{"formula": "MoRu2", "sg": "No. 63", "xc": "DFT-r2SCAN", "shear modulus [GPa]": 150, "Young's modulus [GPa]": 388}
{"formula": "Al2S3 (dialuminum trisulfide)", "sg": "No. 167", "xc": "DFT-r2SCAN", "shear modulus [GPa]": 60, "Young's modulus [GPa]": 151}